First-principles data

[HSE06] half-Heusler ScPtSb (space group F-43m, No. 216): atomic volume = 21 Å^3/atom
[PBEsol with the coupling to phonons] ZrAl2Si (space group I4/mmm): electronic heat capacity coefficient γel = 6.51 mJ/(mol K²)
[phonons alone in r2SCAN, at 300 K] BaNiSn3 (space group I4mm, No. 107): r2SCAN electron mean free path at room temperature = 10.6 nm
[r²SCAN] Ta2O5 (space group Cmmm): ion-clamped dielectric constant = 4.89, frequency of the lowest-lying optical mode = -36 cm-1, highest phonon frequency at Γ with the non-analytical term correction = 1008 cm-1, maximum principal refractive index n_max = 2.44, max. principal BEC of Ta = 9.81 e [expt.: Ta2O5 (phase not stated): electronic permittivity = 4.84 (refractive index squared)]
[r²SCAN] Ba2BiNbO6 (space group R-3, No. 148): ion-clamped dielectric constant = 5.48
[r2SCAN+rVV10] CsHgScI6 (space group R3, No. 146): enthalpy of formation = -1.1 eV/atom
[r²SCAN] Li2RhIn (space group F-43m, No. 216): atomic volume = 15 Å^3/atom
[r2SCAN+rVV10] tungsten dioxydibromide (WO2Br2) (space group Cc, No. 9) (remark: without LO-TO splitting): highest Γ-point phonon frequency = 962 cm-1